compound	system	functional	remark	energy referenced to the polar Pca21 film [meV per formula unit]
tetragonal polymorph of Hf₀.₅Zr₀.₅O₂ (P42/nmc) with silicon replacing 6.25% of the host cations	-2% biaxial strain relative to the polar phase's (111) plane, lowest-energy orientation for this phase, one Hf₁₅Zr₁₅Si₂O₆₄ SQS cell	LDA	the same calculation in r2SCAN+rVV10 missed its lab check; the tetragonal cell is distorted, and is tetragonal only on average	-62.0